Formula	Symmetry	Case	Method	Remark	Result
monoclinic Cu2HgSnSe3S	Cm	La_Hg center	hybrid DFT (HSE06)	-	(+1/0) level relative to the valence band maximum 0.41 eV; (+1/0) level's depth below the conduction band minimum 0.00 eV
monoclinic ZrO2	P21/c	Ag on Zr's site, in the growth that favours it most	r2SCAN with HSE06 band edges	-	formation energy with the Fermi level at midgap 2.40 eV
HfO2	Pca21	interstitial Mn	r2SCAN with HSE06 band edges	further charges may be stable	(-2/-3) level relative to the valence band maximum 5.51 eV; (-2/-3) level's depth below the conduction band minimum 0.58 eV
tetragonal Zr3TiO8	I-42m	Zr_Ti center	hybrid DFT (HSE06)	-	(+2/0) level relative to the valence band maximum 0.96 eV; (+2/0) level's depth below the conduction band minimum 4.17 eV